Simulation summary

Calculations on rhombohedral NiMgO₃ (0001) (R3̄, #148) (4.5 Å thick) with DFT (LDA) yield an EA of 3.23 eV.

Calculations on the (100) surface of KGdPdO3 (C2/m) (18.8 Å film) with DFT-r2SCAN yield an EA of 2.43 eV.

With DFT-PBEsol, we obtain for cubic RhNbSb (110) (F4̄3m, #216) (8.7 Å thick) an EA of 4.45 eV.

With HSE06@PBE, we obtain for trigonal ordered In₀.₅Ga₀.₅P (112̄0) (P3m1, #156) (6.0 Å thick) an EA of 4.18 eV.

With DFT-HSE06, we obtain for a (10-10) film of MgSc2SnO6 (about 9 Å thick (on the ordered crystal's own axes), with Al for the outermost Sc) an EA of 4.58 eV.

With DFT-PBEsol, we obtain for the (11-20) surface of GdTlSe2 (R-3m) (8.3 Å film) an EA of 3.71 eV.

With PBEsol+D3(BJ), we obtain for the (100) surface of RbNaSe (P4/nmm) (12.0 Å film) an EA of 2.15 eV.

Calculations on trigonal Sn₂BaTe₃ (112̄0) (P3̄m1, #164) (9.2 Å thick) with DFT-r2SCAN yield an EA of 2.79 eV.

With DFT-r2SCAN, we obtain for monoclinic Ag₂MgSiSSe₃ (010) (Cm, #8) (4.1 Å thick) an EA of 3.30 eV.

Calculations on trigonal Bi₂UO₆ (112̄0) (P3̄m1, #164) (5.8 Å thick) with HISS yield an EA of 2.63 eV.

With TASK, we obtain for a (0001) film of LaBr₃ (≈11 Å thick, Br → Cl substitution at the outermost Br sites) an EA of 2.62 eV.

With r2SCAN+SOC, we obtain for monoclinic CuCsAs (010) (C2/m, #12) (6.2 Å thick) an EA of 2.93 eV.

Calculations on the (100) surface of GeSi2 (I41/amd) (7.8 Å film, hydrogen-capped) with HSE12s yield an EA of 3.18 eV.

With vdW-DF3-opt2, we obtain for rhombohedral TiBaF₆ (112̄0) (R3̄m, #166) (7.4 Å thick) an EA of 4.49 eV.

Calculations on monoclinic SrSeO₃ (001) (P2₁/m, #11) (6.2 Å thick) with DFT-HSE06 yield an EA of 0.90 eV.

With rSCAN, we obtain for cubic SiN₂ (110) (Pa3̄, #205) (9.4 Å thick) an EA of 4.82 eV.

Calculations on orthorhombic Al₂InAs₃ (110) (Cmc2₁, #36) (12.3 Å thick) with WC yield an EA of 3.74 eV.

Calculations on perovskite SnSrO₃ (001) (Pnma, #62) (5.7 Å thick) with HSE12s yield an EA of 2.46 eV.

With DFT-r2SCAN, we obtain for the (001) surface of InBr2 (Pnna) (5.2 Å film) an EA of 3.49 eV.

Calculations on the (001) surface of GaP (P42/mnm) (7.7 Å film) with DFT-HSE06 yield an EA of 3.75 eV. In the lab, GaP (F-43m) shows an electron affinity of 4 eV (300 K).

Calculations on monoclinic ZnMnCr₂F₈ (100) (C2/m, #12) (6.8 Å thick) with DFT-HSE06 (remark: not the ground state) yield an EA of 2.54 eV.

With HISS, we obtain for a sheet of In₈TeS₂Se₅ (remark: doubtful) an EA of 4.04 eV.

Calculations on orthorhombic ordered MgS₀.₅Se₀.₅ (010) (Pmmn, #59) (5.3 Å thick) with SCAN yield an EA of 2.51 eV.

Calculations on orthorhombic ordered Cd₀.₅Zn₀.₅O (100) (Pna2₁, #33) (11.8 Å thick) with r2SCAN+rVV10 yield an EA of 4.99 eV.

Calculations on monoclinic TaO₂ (010) (P2₁/c, #14) (9.6 Å thick) with optB88-vdW yield an EA of 4.17 eV.

Calculations on a sheet of HfS2Cl2 (C2/m) (2 layers) with optB86b-vdW yield an EA of 4.44 eV.

Calculations on the (001) surface of Zn2SiF8 (C2/m) (8.5 Å film) with AM05 yield an EA of 3.43 eV.

Calculations on tetragonal ordered Ga₀.₅Al₀.₅Sb (110) (I4̄2d, #122) (17.4 Å thick) with DFT-PBEsol yield an EA of 4.13 eV.

Calculations on a sheet of monoclinic ordered SnS₁.₅Se₀.₅ (C2/m, #12) (thickness 1 layer) with rev-vdW-DF2 yield an EA of 5.51 eV.

Calculations on a sheet of trigonal MnS₂O₆F₂ (P3̄, #147) (thickness 1 layer) with HSE06+D3(BJ) yield an EA of 1.60 eV.

Calculations on rhombohedral PbZnF₆ (101̄0) (R3̄, #148) (7.6 Å thick) with DFT-HSE06 yield an EA of 7.29 eV.

Calculations on orthorhombic Sn₂Pt₂NbSc (100) (Pmn2₁, #31) (4.4 Å thick) with DFT-HSE06 yield an EA of 3.94 eV.